{"compound": "As1 Bi1 Te4 Tl2", "space_group": "P2/m", "method": "r2SCAN+rVV10", "volume per atom [Å³/atom]": 32.6}